cubic diamond (C), single vacancy (v_C), net magnetization 2 μB (q = 0), 3 μB (q = -1), metastable geometry for q = 0 by HSE06 → transition level above valence band (0/-1) 2.14 eV, transition level below conduction band (0/-1) 3.16 eV
diamond cubic Si in Fd-3m, Cd substitutional (Cd_Si), energetically preferred configuration in each charge state by r2SCAN → transition level above valence band (-1/-2) 0.63 eV, pressure coefficient of the transition level's height above the valence band (-1/-2) -2 meV/GPa, pressure coefficient of the transition level's depth below the conduction band (-1/-2) -16 meV/GPa [experimental value: Si (Fd-3m): defect level above the valence band 0.55 eV (for Cd, double acceptor, singly charged level)]
monoclinic HfO2 in P21/c, interstitial Mo by HSE06 (remark: a lower state may be missing; less sure for a partly filled d or f shell; the host's gap may be too narrow; this method missed its lab check) → transition level above valence band (+2/+1) 3.52 eV, transition level below conduction band (+2/+1) 2.16 eV, transition level above valence band (+1/0) 4.40 eV, transition level below conduction band (+1/0) 1.29 eV
alpha-AlF3, As replacing Al (As_Al) by G0W0@r2SCAN + r2SCAN relaxation energies (remark: a charge may not be stable; the host's gap may be too narrow; not converged with the cell's size; not checked against measurements) → transition level above valence band (0/-1) 10.84 eV
α-quartz O2Si in P3221, missing O atom next to C replacing Si (v_O–C_Si), energetically preferred configuration in each charge state by r2SCAN (remark: one charge would lose its carrier to a band; not checked against measurements) → transition level above valence band (-1/-2) 6.64 eV
a-Ga2O3 with interstitial O, site-averaged value by HSE06 (remark: a learned potential made the glass; not checked against measurements, and a related check on crystals missed) → transition level above valence band (0/-2) 1.92 eV
Cr on Mo's site beside a vacancy of Te in free-standing monolayer 2H-MoTe2 by dielectric-dependent range-separated hybrid r2SCAN (remark: such values missed their lab check) → transition level above valence band (+1/0) 0.49 eV, transition level below conduction band (+1/0) 1.42 eV, transition level relative to the vacuum level (+1/0) -4.91 eV, transition level above valence band (0/-1) 1.06 eV, transition level below conduction band (0/-1) 0.84 eV, transition level relative to the vacuum level (0/-1) -4.34 eV
2H-Se2W in P63/mmc, Pd replacing W (Pd_W) by r2SCAN+rVV10 with HSE06 band edges (remark: less sure for a partly filled d or f shell) → transition level above valence band (+1/0) 0.24 eV, transition level below conduction band (+1/0) 1.26 eV, transition level above valence band (0/-1) 0.78 eV, transition level below conduction band (0/-1) 0.72 eV
α-N4Si3, interstitial B (B_i) by HSE06 (remark: a lower state may be missing; the guest may have taken a host atom's site; the host's gap may be too narrow; this method missed its lab check) → transition level above valence band (+2/+1) 2.06 eV, transition level below conduction band (+2/+1) 4.08 eV, transition level above valence band (+1/-1) 3.62 eV, transition level below conduction band (+1/-1) 2.51 eV
BN in F-43m, interstitial W (W_i) by r2SCAN with HSE06 band edges (remark: a lower state may be missing; not converged with the cell's size; spin-orbit coupling matters here, and is left out; less sure for a partly filled d or f shell; a charge may not be stable; the host's gap may be too narrow) → transition level above valence band (0/-2) 5.56 eV, transition level below conduction band (0/-2) 0.23 eV
cubic InP in F-43m, Cr replacing In (Cr_In) by DD-RSH-CAM (remark: may be too deep; less sure for a partly filled d or f shell; this method missed its lab check) → transition level above valence band (0/-1) 0.58 eV, transition level below conduction band (0/-1) 0.87 eV [experimental value: InP (F-43m): defect level above the valence band 0.96 eV (for Cr, deep acceptor), defect level below the conduction band 400 meV (for Cr, acceptor)]
monoclinic As2Se3 in P21/c, interstitial C (C_i) by HSE06 (remark: a lower state may be missing; a charge may not be stable; this method missed its lab check) → transition level above valence band (0/-1) 1.22 eV, transition level below conduction band (0/-1) 0.84 eV, transition level above valence band (-1/-2) 1.43 eV, transition level below conduction band (-1/-2) 0.62 eV